Simulation summary

ScTaRuFe [F-43m], (110) surface, 4.4 Å film; PBEsol; mean density of states in a window of roughly ±0.2 eV centred on EF: 1.163 states/eV per atom
Na2MnSnSe4 [I-4], Ga substituting for Sn, 1 in 4; PBEsol+U (remark: doubtful); total magnetic moment per cell: 0.470 μ_B; max. atomic spin moment ms: 4.411 μ_B
KSnFI2 [P21/m]; rVV10; compression modulus: 17 GPa
BaNi₂Ge [P6₃/mmc, no. 194], (101̄0) surface plane, 10.7 Å thick film; LDA (remark: doubtful: it includes the strain energy of another functional's geometry); surface energy γ: 1.7 J/m^2
tantalum disulphide [Cm, no. 8]; rev-vdW-DF2; lattice constant a: 5.782 Å; b-axis lattice constant: 3.339 Å; cell length c: 12.04 Å; theoretical density: 7.094 g/cc; ⟨dNN⟩: 2.474 Å; mean S–neighbor distance (3 nearest neighbors): 2.475 Å; vs measured: TaS2 (hexagonal): density 6.86 g/cm³ (298 K)
Ti₂Pd₂Au₂InAl [P4̄m2, no. 115], neutral Au antisite on the In site, 32-atom supercell, elemental reference states; AM05 (remark: doubtful: it includes the strain energy of another functional's geometry); formation enthalpy: 0.3 eV
CoMn₂TiO₆ [R3, no. 146]; HSE06; calculated widest band gap in the vicinity of the Fermi level: 2.211 eV; calculated HOMO-LUMO energy gap ΔEHL: 2.211 eV; max. atomic spin moment ms: 4.492 μ_B
Ti4MoC5 [R-3m], W substituting for Ti (site 1 of 2), 1 in 16; r²SCAN+SOC; mean density of states in a window of roughly ±0.4 eV centred on EF: 0.280 states/eV per atom
InGaAl2O6 [R3m], Zn substituting for In, 1 in 4; r2SCAN; ΔE_sub: 2.3 eV
N₂H₃I₃ [P2₁/m, no. 11], neutral I monovacancy (site 2 of 3), 32-atom supercell, elemental reference states; r²SCAN+D3(BJ); formation enthalpy: 1.1 eV
NbW₄CN₄ [P3m1, no. 156]; r²SCAN+D3(BJ)-ATM; mean density of states in a window of roughly ±0.4 eV centred on EF: 0.374 states/eV per atom
BaMg2PNO8 [P3]; MACE-MPA-0+D3(BJ) (machine-learned potential); atomic volume: 15 Å³ per atom
Ti4Ru [P-1]; r2SCAN; mean density of states in a window of roughly ±0.4 eV centred on EF: 1.172 states/eV per atom
Sb₂SSeTe [C2/m, no. 12], sheet, 1L; r²SCAN+D3(BJ); conduction band minimum below the vacuum level: 4.5 eV
Ti₄Al₇Ge [C2, no. 5], distant dopant pair; LDA; mean density of states in a window of roughly ±0.4 eV centred on EF: 0.512 states/eV per atom
Nb₂Cr₃Co [R3̄m, no. 166]; r2SCAN; mean density of states in a window of roughly ±0.4 eV centred on EF: 1.305 states/eV per atom
Ba₂IrPdIn₄ [Amm2, no. 38]; r2SCAN; ΔHf: -0.6 eV atom⁻¹
RbICl [P-1], (100) surface, 18.3 Å film; SevenNet-0 (machine-learned potential); surface energy γ: 0.1 J/m^2
TiPt, (110) film, about 8 Å thick, with Pd for the outermost Pt; PBEsol; mean density of states in a window of roughly ±0.2 eV centred on EF: 1.038 states/eV per atom
Pt₂Ge [P31m, no. 157], Zn atom occupying a Ge lattice site (site 1 of 2), site fraction 1/18; PBEsol; mean density of states in a window of roughly ±0.4 eV centred on EF: 0.292 states/eV per atom
orthorhombic perovskite strontium zirconium oxide [Pnma, no. 62], Ge atom occupying an O lattice site (site 1 of 2), site fraction 1/24; r²SCAN+rVV10; total magnetic moment per cell: 2 μ_B; max. atomic spin moment ms: 0.711 μ_B
Sc₂RuZn₂ [I4/mmm, no. 139], (110) surface plane, 4.5 Å thick film; BEEF-vdW; work function: 4.2 eV
Sr2LaCoMnO7 [I4mm], N substituting for O (next to 1 Co and 1 Mn), 1 in 28; PBEsol; mean density of states in a window of roughly ±0.4 eV centred on EF: 0.317 states/eV per atom; degree of spin polarisation around EF: -32.30 %; max. atomic spin moment ms: 2.594 μ_B
Mg₂YAu₂ [I4/mmm, no. 139], (100) surface plane, 8.1 Å thick film; TM (remark: doubtful); mean density of states in a window of roughly ±0.2 eV centred on EF: 0.552 states/eV per atom